Calculated properties

hexagonal La2O3 (space group P-3m1), Al on La's site next to F on O's site, charge 0, spin 1/2, on the O site with 6 La at a mean 2.73 Å, about C1 symmetry, nucleus: La with 7 O at 2.41 to 2.97 Å, 3.76 Å from the atom with the most spin | DFT-HSE06 (remark: the cell is far too small for this state; the isotropic part lacks core polarization) | ¹³⁹La A-tensor principal component (smallest in magnitude): 12.9 MHz | lanthanum-139 principal hyperfine constant A2 (second largest in magnitude): 13.2 MHz | eigenvalue of the ¹³⁹La hyperfine interaction tensor with the largest absolute value: 40.2 MHz